## SiF3–CH3 + F⁻(aq) (Si–C cleavage, low-k OSG cluster model), 2 extra explicit H2O, [etchant] = 1 M, associative alternative to the lowest pathway found
ωB97M-V/SMD//B3LYP-D4 results
remark: this method missed its lab check; rough, as a constrained structure stands in for a saddle
Gibbs free energy barrier at 25 °C (largest rise from the reactants or any preceding minimum): 130.7 kJ/mol

## isolated Mo atom on a suspended pristine 1T-PtS2 monolayer, saddle-point geometry for through-sheet diffusion
r2SCAN+rVV10 results
deformation energy, E_def, of the 2D sheet: 2.67 eV

## reaction RhF6(g) + Al(CH3)3(g) + 3 H2(g) → RhAl(s) + 3 CH3(g) + 6 HF(g)
r2SCAN+rVV10//rev-vdW-DF2 results
remark: this method missed its lab check, putting depositions too far uphill
reaction energy (electronic): -4.76 eV
reaction Gibbs energy at 200 °C with all gaseous species at partial pressures of 1 bar: -7.41 eV
reaction Gibbs energy at 300 °C with all gaseous species at partial pressures of 1 bar: -7.99 eV
reaction Gibbs energy at 400 °C with all gaseous species at partial pressures of 1 bar: -8.55 eV

## 5-layer stack of BN in Ab Ca Ab Ba Ac stacking, stacking listed bottom to top, anions in uppercase
rev-vdW-DF2 results
remark: not checked against measurements
in-plane lattice parameter a constrained to the monolayer value: 2.509 Å
areal binding energy per interlayer interface: 21.28 meV/Å^2
potential step (top vacuum minus bottom vacuum): 143.1 mV
2D electric polarization along the upward surface normal: 1.267 pC/m